DFT results

Compound, Space group, Method, N(E) within ~0.4 eV of E_F [states/eV per atom], Spin polarisation of the electronic states near the Fermi level [%], Voigt–Reuss–Hill shear modulus [GPa], VRH-averaged elastic modulus E [GPa], Elastic stiffness c11 [GPa], Elastic stiffness c12 [GPa]
Ni8Au, "I4/mmm, #139", GGA-PBEsol, 1.500, -64.97, 90.42, 238.7, 358.1, 119.9